Simulation summary

compound & symmetry & case & functional & remark & magnetic moment [μB/atom] & experiment \\
\hline
Co2AgAu & P-6m2 & +0.75% uniaxial strain along [1-100] & r2SCAN & - & 0.95 & - \\
TaMnB₄ & No. 160 & (0001) biaxial strain, ε = -2% & PBE & - & 0.22 & - \\
FeNi₂TeO₆ & No. 146 & (0001) biaxial strain, ε = +2% & r2SCAN & not the ground state; doubtful & 0.81 & - \\
C14 Laves phase NbFe₂ & - & - & r2SCAN & - & 1.43 & - \\
Co₃Ni₂Ag & No. 164 & - & rSCAN & - & 1.17 & - \\
CdCl2-type CoCl₂ & No. 166 & under uniaxial strain of -0.8% in the [112̄0] direction & HSE06 & - & 1.00 & - \\
SrRuO₃ & No. 123 & - & WC & - & 0.00 & SrRuO3 (orthorhombic perovskite, Pnma): saturation moment per atom 0.28 μB \\
TiP & P-6m2 & - & AM05 & - & 0.31 & - \\
TiVO₄ & No. 44 & - & rVV10+U & - & 0.17 & - \\
Cd3Pr & R-3m & +1% biaxial strain in the (0001) plane & LDA & - & 0.00 & - \\
KTiOSe & Pmm2 & +1.5% biaxial strain in the (100) plane & SCAN & - & 0.25 & - \\
CdMn2ZnTe4 & Cm & +2% biaxial strain in the (001) plane & PBEsol & - & 1.25 & - \\
PbFe2O4 & Cc & +2.25% shear strain between [010] and [001] & PBE & - & 0.00 & - \\
BiVN₂F₂ & No. 65 & shear strain of +6.75% between the [001] and [100] directions & HSE06 & - & 0.25 & - \\
MnFe₂Pd₄Ni₅ & No. 25 & (001) biaxial strain, ε = +2% & PBEsol & - & 1.19 & - \\
FeO & Fm-3m & +0.5% biaxial strain in the (001) plane & LAK & - & 2.00 & - \\
TiPS3 & R-3 & +2% biaxial strain in the (0001) plane & PBE+D3(BJ) & - & 0.12 & - \\
K2NiF4 & I4/mmm & - & r2SCAN & - & 0.00 & - \\
VSnS2Se2 & - & sheet & PW91 & - & 0.16 & - \\
ordered EuSe₀.₅Te₀.₅ & No. 166 & biaxially strained by +1.6% in the (0001) plane, cell otherwise fixed & PBE & - & 3.50 & - \\
1T-CrS₂ & - & biaxially strained by +1.6% in the (0001) plane, cell otherwise fixed & rev-vdW-DF2 & - & 0.70 & - \\
Fe6TeSe5 & R3 & - & LDA & - & 0.00 & - \\
IrRhCo₂ & No. 166 & shear strain of +1.5% between the [0001] and [11̄00] directions & PBE & - & 0.90 & - \\
CrTiCN & No. 123 & under uniaxial strain of -3% in the [100] direction & LDA & not the ground state; doubtful & 0.29 & - \\